Crystal, System, Functional, Remark, Result
"hydrogen-passivated (2×1) reconstruction of the silicon (001) surface, outside the reaction site", "reaction Si2H6(g) → SiH3* + SiH3* (dissociative adsorption) at the two atoms of one dimer (bare Si and bare Si), A = 2.36 nm² per surface cell", rev-vdW-DF2//r2SCAN+rVV10, r2SCAN+rVV10 missed its lab check on barriers, "surface reaction barrier from the adsorbed reactant, E_act 0.53 eV; energy of the transition state above the separated reactants 0.10 eV; reverse barrier 2.61 eV; overall energy barrier (largest rise from any state to a later one) 0.53 eV"
NH₂-covered α-cristobalite SiO₂(101) (coverage 4.9 nm⁻²), "reaction N-H* + ZrCl4 → N-ZrCl3* + HCl (first ligand exchange), in-plane supercell area of 1.63 nm²", rev-vdW-DF2//r2SCAN+rVV10, "r2SCAN+rVV10 missed its lab check on barriers; the surface is metastable, as it has a lower form", "E(TS) − E(adsorbed reactants) 1.09 eV; ΔE_TS (vs. separated reactants) -0.40 eV; back-reaction barrier from the surface-bound products 0.05 eV; overall barrier height including desorption, max(E_j − E_i) over all states i and later states j 1.34 eV"